DFT results

- orthorhombic K3Na2SnAs3 in Cmce: r2SCAN+rVV10 shifted to the HSE06 gap a-axis refractive index at 589 nm 3.34, n (E ∥ b, λ = 589 nm) 3.22, real part of the refractive index for E ∥ c at 589 nm 3.08
- orthorhombic Y4AlSbS9 in Aea2: r2SCAN shifted to the HSE06 gap a-axis refractive index at 589 nm 2.85, n (E ∥ b, λ = 589 nm) 2.77, real part of the refractive index for E ∥ c at 589 nm 2.69
- monoclinic Zn2TiF8 in C2/m: r2SCAN shifted to the HSE06 gap real part of the refractive index for E ∥ c at 589 nm 1.58, a-axis refractive index at 589 nm 1.62, n (E ∥ b, λ = 589 nm) 1.62
- monoclinic Pb2Ge(SeO3)4 in P21/c: r2SCAN shifted to the HSE06 gap n (E ∥ b, λ = 589 nm) 2.03, refractive index at 589 nm at 32° to the c axis 2.04, refractive index for 589 nm light polarised at an angle of 39° to the a-axis 2.09
- Np(PO4)F in P21/c: r2SCAN shifted to the HSE06 gap refractive index for 589 nm light polarised at an angle of 42° to the a-axis 1.76, refractive index at 589 nm at 40° to the c axis 1.78, n (E ∥ b, λ = 589 nm) 1.83
- hexagonal Na2Ba6Ru2V2O17 in P63/mmc: r2SCAN shifted to the HSE06 gap index of refraction at 589 nm for light polarized perpendicular to the c-axis 2.11, real part of the refractive index for E ∥ c at 589 nm 2.20
- triclinic C5H6N6S4 in P-1: r2SCAN+rVV10 shifted to the HSE06 gap principal refractive index at 589 nm (19° from b) 1.75, refractive index for 589 nm light polarised at an angle of 36° to the a-axis 2.05, refractive index at 589 nm at 24° to the c axis 2.28
- CaHfF6 in Cmme: r2SCAN shifted to the HSE06 gap a-axis refractive index at 589 nm 1.52, n (E ∥ b, λ = 589 nm) 1.54, real part of the refractive index for E ∥ c at 589 nm 1.54
- trigonal CsNaNpF6 in P-31c: r2SCAN shifted to the HSE06 gap index of refraction at 589 nm for light polarized perpendicular to the c-axis 1.42, real part of the refractive index for E ∥ c at 589 nm 1.40
- NpSeF in P-6m2: r2SCAN shifted to the HSE06 gap index of refraction at 589 nm for light polarized perpendicular to the c-axis 2.63, real part of the refractive index for E ∥ c at 589 nm 2.50
- monoclinic LiMn2F6 in C2: r2SCAN+U shifted to the HSE06 gap refractive index at 589 nm at 37° to the c axis 1.47, refractive index for 589 nm light polarised at an angle of 35° to the a-axis 1.58, n (E ∥ b, λ = 589 nm) 1.77
- Hf2ZrNi4Bi4 in I-42m: r2SCAN shifted to the HSE06 gap index of refraction at 589 nm for light polarized perpendicular to the c-axis 5.12, real part of the refractive index for E ∥ c at 589 nm 4.64
- hexagonal Na6ZnO4 in P63mc: r2SCAN shifted to the HSE06 gap index of refraction at 589 nm for light polarized perpendicular to the c-axis 1.75, real part of the refractive index for E ∥ c at 589 nm 1.73
- orthorhombic BaCuSbSe3 in Pbam: r2SCAN+rVV10 shifted to the HSE06 gap a-axis refractive index at 589 nm 3.23, n (E ∥ b, λ = 589 nm) 3.20, real part of the refractive index for E ∥ c at 589 nm 3.24
- Mg30MnFeO32 in P4/mmm: r2SCAN+U shifted to the HSE06 gap index of refraction at 589 nm for light polarized perpendicular to the c-axis 1.75, real part of the refractive index for E ∥ c at 589 nm 1.77
- monoclinic LiBeN in P21/c: r2SCAN shifted to the HSE06 gap refractive index at 589 nm normal to the bc plane 1.99, n (E ∥ b, λ = 589 nm) 2.03, real part of the refractive index for E ∥ c at 589 nm 2.08
- Tc(SeO3)2 in P21/c: r2SCAN shifted to the HSE06 gap n (E ∥ b, λ = 589 nm) 1.97, refractive index at 589 nm nearly normal to the ab plane 1.98, refractive index for 589 nm light polarised at an angle of 4° to the a-axis 2.14
- monoclinic Zn2(SeO3)Cl2 in P21/c: r2SCAN+rVV10 shifted to the HSE06 gap refractive index at 589 nm at 44° to the c axis 1.77, refractive index for 589 nm light polarised at an angle of 34° to the a-axis 1.82, n (E ∥ b, λ = 589 nm) 1.85 [experimental value: Zn2(SeO3)Cl2 (sophiite, Pccn): refractive index 1.709 (at 589 nm, least principal value)]
- monoclinic Na2PtRh2O6 in C2/m: r2SCAN shifted to the HSE06 gap n(589 nm, E ⊥ ab) 2.09, n (E ∥ b, λ = 589 nm) 2.56, a-axis refractive index at 589 nm 2.56
- monoclinic Cs2Np2O7 in C2/m: r2SCAN shifted to the HSE06 gap n (E ∥ b, λ = 589 nm) 1.87, n(589 nm, E ⊥ ab) 1.97, a-axis refractive index at 589 nm 2.02
- tetragonal RbPuS4 in P4/nbm: r2SCAN shifted to the HSE06 gap index of refraction at 589 nm for light polarized perpendicular to the c-axis 3.08, real part of the refractive index for E ∥ c at 589 nm 2.12
- CsLiN2H4S2O6 in P-1: r2SCAN shifted to the HSE06 gap refractive index at 589 nm at 46° to the c axis 1.55, refractive index for 589 nm light polarised at an angle of 25° to the a-axis 1.57, principal refractive index at 589 nm (31° from b) 1.57
- trigonal WMoTe2Se2 in P3m1: r2SCAN+rVV10 shifted to the HSE06 gap index of refraction at 589 nm for light polarized perpendicular to the c-axis 4.89, real part of the refractive index for E ∥ c at 589 nm 3.77
- trigonal NiCl3 in P312: r2SCAN+U+rVV10 shifted to the HSE06 gap index of refraction at 589 nm for light polarized perpendicular to the c-axis 3.12, real part of the refractive index for E ∥ c at 589 nm 3.19
- triclinic Zn2V2O7 in P-1: r2SCAN shifted to the HSE06 gap principal refractive index at 589 nm (44° from b) 2.15, refractive index for 589 nm light polarised at an angle of 26° to the a-axis 2.26, principal refractive index at 589 nm (47° from b) 2.27
- orthorhombic Zn2CoBr6 in Ibam: r2SCAN+U+rVV10 shifted to the HSE06 gap a-axis refractive index at 589 nm 1.90, n (E ∥ b, λ = 589 nm) 1.87, real part of the refractive index for E ∥ c at 589 nm 1.87
- rhombohedral Na3TaSe3S in R3m: r2SCAN+rVV10 shifted to the HSE06 gap index of refraction at 589 nm for light polarized perpendicular to the c-axis 1.86, real part of the refractive index for E ∥ c at 589 nm 1.82
- monoclinic C9H11NO5 in P21: r2SCAN+rVV10 shifted to the HSE06 gap n (E ∥ b, λ = 589 nm) 1.59, refractive index at 589 nm at 33° to the c axis 1.62, refractive index for 589 nm light polarised at an angle of 15° to the a-axis 1.67
- orthorhombic Sr2MnGaO5 in Fmmm: r2SCAN+U shifted to the HSE06 gap a-axis refractive index at 589 nm 2.03, n (E ∥ b, λ = 589 nm) 2.02, real part of the refractive index for E ∥ c at 589 nm 1.93
- monoclinic Ag2P2O7 in C2/m: r2SCAN shifted to the HSE06 gap refractive index for 589 nm light polarised at an angle of 26° to the a-axis 1.84, refractive index at 589 nm at 44° to the c axis 3.46, n (E ∥ b, λ = 589 nm) 4.99
- double perovskite Ca3ReO6: r2SCAN shifted to the HSE06 gap refractive index at 589 nm at 49° to the c axis 0.75, n (E ∥ b, λ = 589 nm) 0.90, refractive index for 589 nm light polarised at an angle of 15° to the a-axis 1.27
- monoclinic KAgLaCl5 in C2/c: r2SCAN+rVV10 shifted to the HSE06 gap refractive index at 589 nm at 28° to the c axis 1.72, refractive index for 589 nm light polarised at an angle of 45° to the a-axis 1.76, n (E ∥ b, λ = 589 nm) 1.76